NaAgN2O6 in C2/c, monoclinic by r²SCAN -> electric field gradient Vzz at Na 0.42 ×10²¹ V/m², EFG asymmetry parameter η at the Na site 0.82, magnitude of the Na quadrupole coupling constant 1.06 MHz, highest NQR transition frequency for Na 0.589 MHz, electric field gradient Vzz at Ag -3.51 ×10²¹ V/m², EFG asymmetry parameter η at the Ag site 0.86
Y3Bi2Sb in P-3m1 by r²SCAN+rVV10 -> electric field gradient Vzz at Bi 0.32 ×10²¹ V/m², EFG asymmetry parameter η at the Bi site 0.00, magnitude of the Bi quadrupole coupling constant 3.29 MHz, highest NQR transition frequency for Bi 0.549 MHz, electric field gradient Vzz at Sb -0.51 ×10²¹ V/m², EFG asymmetry parameter η at the Sb site 0.00